First-principles data

Crystal & Symmetry & System & Theory & Remark & Result \\
\hline
periclase (MgO) & - & complex of an interstitial H atom and Mg-site B & HSE06 & some electrons of B_Mg(-2) may be the host's own & complex binding energy (energy cost of separating the pair) for Fermi level at the conduction band minimum 3.01 eV \\
chalcopyrite ZnSiP2 & I-42d & P on Zn's site & r²SCAN with HSE06 band edges & - & emission bandwidth at room temperature for hole capture by a center of charge 0 0.38 eV \\
rhombohedral Cu$_3$VSeS$_3$ & R3m & (02$\bar{2}$1) facet, terminated by 3 Cu over S, from the bulk band edges & HSE06 & - & ionization potential 6.66 eV \\
Sc2Ni3Pt3 & Pmmm & (001) surface, ending in ScPt over 2 Ni & r2SCAN & - & electron work function 4.18 eV \\
orthorhombic Y$_3$AlO$_6$ & Cmc2$_1$ & Y-site Mg, site 8b at 0.19 0.39 0.04, in the growth that favours it most & r²SCAN with HSE06 band edges & - & defect formation energy ΔH$_D$,q (q = +1, E$_F$ = E$_V$) 0.82 eV; defect formation energy ΔH$_D$,q (q = 0, E$_F$ = E$_V$) 1.67 eV; defect formation energy ΔH$_D$,q (q = -1, E$_F$ = E$_V$) 3.11 eV \\
orthorhombic Sr$_4$Mn$_3$O$_{10}$ & Cmce & (010) facet, terminated by O over Sr and Mn, from the bulk band edges & HSE06 & - & ionization potential 5.07 eV \\
BaSr2MgSi2O8 & P-3m1 & Ba and Sr on each other's sites, charge: 0 & r2SCAN & - & antisite pair formation energy (nearby sites) 0.72 eV \\
BaMgBiF & P4/nmm & Co on Mg's site & r²SCAN+rVV10 with HSE06 band edges & - & ZPL position for electron capture by a center of charge 0 0.86 eV; relaxation energy for electron capture in charge state 0 0.35 eV; average phonon energy ⟨ħω⟩ for electron trapping at a defect of charge 0 10 meV; lower bound to the Huang-Rhys S factor for electron capture at a centre in charge state 0 34.9; classical barrier for nonradiative electron capture in the 0 charge state 0.19 eV; photoluminescence peak energy for radiative recombination of a conduction-band electron with the defect in charge state 0 0.51 eV \\
L10 NiPt & P4/mmm & dilute Si impurity & r2SCAN & it replaces Ni; with a chemical potential of -0.16 eV for the replaced atom & solution energy E$_{sol}$ (elemental solute reference) -1.53 eV \\
orthorhombic Ag$_3$Sn & - & (100) facet, terminated by Ag$_3$Sn over Ag$_3$Sn & r2SCAN & - & Ag surface-atom displacement along the outward normal, referenced to the slab center 0.01 angstrom; Sn surface-atom displacement along the outward normal, referenced to the slab center 0.15 angstrom \\
In0.244Ga0.756As & F-43m & random alloy & r²SCAN+rVV10 & - & mean atomic volume 23.8 Å³/atom \\
Hf3ZrN4 & P63/mmc & (0001) surface, ending in half a plane of Hf over N & r2SCAN & - & Hf surface-atom displacement along the outward normal, referenced to the slab center -0.19 angstrom \\
tetragonal ZnGa$_2$S$_4$ & P$\bar{4}$2m & Ga-site Si, in the growth that favours it most & r²SCAN with HSE06 band edges & further charges may be stable & midgap formation energy 0.27 eV \\
Zn2Si2AsP3 & C2 & (11-1) surface, ending in SiP over ZnP, from the bulk band edges & HSE06 & - & ionization potential 5.79 eV \\
orthorhombic BiInTe & Pnma & neutral In monovacancy, In-rich & r²SCAN+rVV10 & - & formation energy 2.14 eV \\
Ca2CoSbO6 & P21/c & (10-1) surface, ending in 2 O over O & r²SCAN+U & - & O surface-atom displacement along the outward normal, referenced to the slab center -0.19 angstrom \\
wurtzite GaN & - & complex of N-site F and Ga-site Ca & HSE06 & - & metastable trap level E$_t$ − E$_v$ (0/-) 2.93 eV; metastable trap depth E$_c$ − E$_t$ (0/-) 0.27 eV \\
orthorhombic Rb$_2$Co$_3$S$_4$ & Ibam & (110) facet, terminated by a half-occupied layer of Co over 2 S and Rb & r2SCAN & - & Co surface-atom displacement along the outward normal, referenced to the slab center -2.46 angstrom \\
tetragonal CrNi$_2$Ir & I$\bar{4}$m2 & (101) facet, terminated by a half-occupied layer of Ni over Cr & r2SCAN & - & electron work function 4.38 eV \\
monoclinic Y$_2$OS$_2$ & P2$_1$/c & antisite S on the O sublattice & r²SCAN with HSE06 band edges & - & trap level E$_t$ − E$_v$ (2+/0) 0.71 eV; trap depth E$_c$ − E$_t$ (2+/0) 2.87 eV \\
tetragonal Mg$_2$HgZnS$_4$ & I$\bar{4}$2m & Zn-site Li, in the growth that favours it most & r²SCAN with HSE06 band edges & - & midgap formation energy 0.40 eV \\
C12H16CaK2N12O16 & C2/m & (110) surface, ending in 2 H over 2 O & r²SCAN+rVV10 & - & surface energy 0.30 J/m^2 \\
orthorhombic Sr$_3$Sn$_2$O$_7$ & Cmcm & (100) facet, terminated by O over Sr, from the bulk band edges & r2SCAN & - & electron affinity χ 1.51 eV \\
orthorhombic YF$_3$ & - & interstitial O diffusion, -2 charge state & RPA+ on r²SCAN's orbitals & this method missed its lab check & activation energy for migration in the (1 0 0) plane 1.02 eV \\